TiMoN2O2 (C2/m), (001) surface, 18.9 Å film | PBEsol | IP: 6.43 eV
WSeS (P-3m1, No. 164), two-dimensional structure, thickness of 2 layers | LAK | IP: 5.81 eV
PtS2 (P-3m1, No. 164), two-dimensional structure, 1 monolayer | HSE06 | IP: 7.10 eV
ZnSiN2 (R3m), (11-20) surface, 7.6 Å film | LDA | IP: 5.75 eV
Al2PAs (R3m), (11-20) surface, 3.9 Å film | PBEsol | IP: 5.85 eV
SiO2, (0001) film, about 7 Å thick, with Se for the outermost O | r2SCAN | IP: 6.75 eV
wurtzite GaAs (P63mc, No. 186), (10-10) slab, 14.1 Å thin film | PBEsol | IP: 4.91 eV; vs experiment: GaAs (F-43m): ionisation energy 5.5 eV (sum of gap and electron affinity)
InGaS2 (P63mc, No. 186), two-dimensional structure, 1 monolayer | PBE+D3(BJ) (remark: doubtful) | IP: 6.55 eV
InGaPAs (R3m, No. 160), (11-20) slab, 6.2 Å thin film | PBEsol | IP: 5.09 eV
Ga4AlN3P2 (R3m, No. 160), (11-20) slab, 3.4 Å thin film | r2SCAN | IP: 5.95 eV
GeSi3 (R3m), (11-20) surface, 5.8 Å film, hydrogen-capped | PBEsol | IP: 4.76 eV
MoSSe, sheet | PBEsol (remark: doubtful) | IP: 5.32 eV
SnSe2 (I-42d, No. 122), (110) slab, 17.8 Å thin film | PBE | IP: 6.12 eV
tetragonal LaOCl, (100) slab, 12.4 Å thin film | PBE | IP: 5.74 eV
Bi2S3 (R-3m, No. 166), two-dimensional structure, thickness of 2 layers | LDA | IP: 6.35 eV
B2NP (R3m, No. 160), (11-20) slab, 5.8 Å thin film | revPBE | IP: 5.38 eV
In2TeSe (Cm, No. 8), two-dimensional structure, 1 monolayer | PBE+D3(BJ) (remark: doubtful) | IP: 5.61 eV
rock-salt RbCl, (001) slab, 9.8 Å thin film | PBEsol | IP: 6.05 eV
BAs (P63/mmc), sheet, 1 layer | LDA | IP: 5.10 eV
cubic CdS (F-43m, No. 216), (110) slab, 14.4 Å thin film | PBEsol | IP: 5.97 eV; vs experiment: CdS (phase not stated): ionisation energy 6.7 eV (single crystal, (110) face, 1x1 surface)
Al3As2Bi (I-4m2, No. 119), (100) slab, 10.4 Å thin film | PBEsol | IP: 4.57 eV
Ga2NP (Pmn21), (100) surface, 7.0 Å film | PW91 | IP: 5.61 eV
wurtzite GaSb, (10-10) slab, 11.4 Å thin film | PBEsol | IP: 4.50 eV; vs experiment: GaSb (F-43m): ionisation energy 4.91 eV
Sn3GeSe8 (P-3m1), sheet, 2 layers | LDA | IP: 5.97 eV
SnSi2CGe2 (Cm, No. 8), (010) slab, 7.4 Å thin film | r2SCAN | IP: 4.78 eV
RuSe2 (Pa-3), (001) surface, 8.9 Å film | r2SCAN | IP: 5.08 eV
Na4SSe (P4/mmm, No. 123), (101) slab, 15.3 Å thin film | PBEsol | IP: 4.01 eV
Ga2AlAs2Sb (I-4m2, No. 119), (100) slab, 6.3 Å thin film | PBE | IP: 4.79 eV
SnGe4Se2Te3 (Cm, No. 8), (010) slab, 4.1 Å thin film | LDA | IP: 4.78 eV
HfZrS4 (I-4m2), (100) surface, 10.1 Å film | HSE06@PBE | IP: 6.67 eV
Ga3P2As (Imm2), (010) surface, 17.8 Å film | HSE06@PBE | IP: 5.51 eV
monoclinic HfO2, (001) slab, 10.3 Å thin film | HSEsol | IP: 8.26 eV